Computed values

IrNi₂Cr in #123 / r2SCAN meta-GGA / chromium site moment 2.44 μ_B / nickel site moment -0.37 μ_B / iridium site moment -0.34 μ_B
Pt₂PdNi in #123 / r2SCAN meta-GGA / nickel site moment 0.97 μ_B / palladium site moment 0.23 μ_B / platinum site moment 0.31 μ_B